Computed values

* rock-salt ScSb [Fm-3m]: DFT (PBE) elastic stiffness c44 23.50 GPa, νH 0.272, polycrystalline longitudinal sound velocity 4.576 km/s, polycrystalline transverse sound velocity 2.561 km/s, θD^el 288.1 K
* In2AlP3 (indium aluminum phosphide) [#156]: PET-OMat-S (machine-learned potential) elastic stiffness c44 31.44 GPa, νH 0.272, empirical-model Hv 5.329 GPa, polycrystalline longitudinal sound velocity 5.334 km/s, polycrystalline transverse sound velocity 2.987 km/s, θD^el 341.0 K
* CuScO2 (copper scandium oxide) [#194], on the lattice of CuInO2: MACE-MPA-0 (machine-learned potential) elastic stiffness c44 25.54 GPa, νH 0.288, polycrystalline longitudinal sound velocity 5.892 km/s, polycrystalline transverse sound velocity 3.217 km/s, θD^el 439.1 K
* NbCo6Ge3Si3 [#183]: MACE-MPA-0 (machine-learned potential) elastic stiffness c44 67.80 GPa
* BaTi2HfO6 (barium titanium hafnium oxide) [#146]: PET-OMat-S (machine-learned potential) elastic stiffness c44 39.85 GPa, νH 0.332, polycrystalline longitudinal sound velocity 5.665 km/s, polycrystalline transverse sound velocity 2.842 km/s, θD^el 405.5 K
* WSiC2 [P63mc]: MACE-MPA-0 (machine-learned potential) elastic stiffness c44 79.90 GPa
* Cd2Zn2S3Se [#156]: PET-OMat-S (machine-learned potential) elastic stiffness c44 18.88 GPa, νH 0.326, polycrystalline longitudinal sound velocity 4.311 km/s, polycrystalline transverse sound velocity 2.192 km/s, θD^el 253.6 K
* HfTaFe4 [P63mc]: PET-OMat-S (machine-learned potential) elastic stiffness c44 59.24 GPa
* Ni-Ag-Cu compound NiAgCu2 [#160]: EAM (force field) elastic stiffness c44 26.21 GPa, νH 0.388, polycrystalline longitudinal sound velocity 4.114 km/s, polycrystalline transverse sound velocity 1.758 km/s, θD^el 249.4 K
* Sr2ZrTaO6 [P4/mmm]: MACE-MPA-0 (machine-learned potential) elastic stiffness c44 57.90 GPa, νH 0.300, polycrystalline longitudinal sound velocity 6.385 km/s, polycrystalline transverse sound velocity 3.415 km/s, θD^el 470.8 K
* Al4TaC4 (aluminum tantalum carbide) [#164]: SevenNet-0 (machine-learned potential) elastic stiffness c44 85.45 GPa, νH 0.289, polycrystalline longitudinal sound velocity 7.422 km/s, polycrystalline transverse sound velocity 4.043 km/s, θD^el 593.8 K
* CrTiTaN3 (chromium titanium tantalum nitride) [#164]: PET-OMat-S (machine-learned potential) elastic stiffness c44 147.3 GPa, νH 0.297, polycrystalline longitudinal sound velocity 6.606 km/s, polycrystalline transverse sound velocity 3.549 km/s, θD^el 553.0 K